Simulation summary

DFT-LDA gives monoclinic Mg₂SnGeO₄ (Cm) a hole mass (harmonic mean over directions) of 0.668 m_e.